First-principles data

reaction Ru(C₂H₅)* + H* → Ru* + C₂H₆* on Ru(10-11) by optB88-vdW//rev-vdW-DF2 (remark: the same calculation in rev-vdW-DF2 missed its lab check; the saddle is only one stage's, and another may be higher; DFT didn't follow the whole path) => ΔE‡ from the separately adsorbed reactants 1.01 eV
CH₃CH₂OH* + I* → CH₃CH₂O* + HI* on Mo(110) by RPBE//rev-vdW-DF2 => ΔE‡ from the separately adsorbed reactants 1.41 eV
Al(CH₃)₃* + NiCl₂* -> Al(CH₃)₃Cl* + NiCl* on Al/Ni-terminated NiAl (110) by RPBE//rev-vdW-DF2 (remark: close to its periodic image, so may depend on the cell's size; a lower path, on which other bonds change too, may exist; only an estimate, as no saddle converged; further bonds break past the saddle) => ΔE‡ from the separately adsorbed reactants 1.21 eV
the reaction RhCp(CO)2* + O* → Rh(CO)2* + cyclo[CH(O)CHCHCHCH]* on Rh(111) precovered with 5.1 O per nm², 1.57 nm² cell by rev-vdW-DF2 (remark: this method missed its lab check on clean surfaces' barriers; the barrier may be too low, as DFT didn't follow the whole path; DFT didn't follow the whole path) => ΔE‡ from the separately adsorbed reactants 2.32 eV